DFT results

[r²SCAN with HSE06 band edges] double perovskite Sr2CaWO6 (P2_1/c, No. 14), W on the Ca site: number of unpaired electrons (q = +4) = 0.00, number of unpaired electrons (q = +3) = 1, number of unpaired electrons (q = +1) = 3, number of unpaired electrons (q = 0) = 2
[r²SCAN+rVV10] CoTaTe2 (P3m1): exfoliation energy = 25.5 meV/Å², per-atom exfoliation energy = 87 meV/atom, vacuum level difference between the two sides of the monolayer = 0.59 eV, single-layer thickness (outermost atoms, center to center) = 3.69 Å, relaxation strain of the exfoliated layer = 0.0 %
[r²SCAN with HSE06 band edges] monoclinic K6 O7 Si2 (P2_1/c, No. 14), O-site vacancy, reduced coordinates (0.43, 0.66, 0.63), position 4e (remark: further charges may be stable): emission FWHM at 300 K for hole capture in charge state 0 = 0.72 eV
[r²SCAN with HSE06 band edges] monoclinic As2 H4 N1 O7 Sc1 (P2_1/c, No. 14), S on the N site, Δμ from equilibrium with the host's decomposition products (remark: The perfect crystal gains by a distortion that a defect or a carrier set off in another calculation, so it is probably unstable at 0 K, and these numbers are for the undistorted form): midgap formation energy = 2.72 eV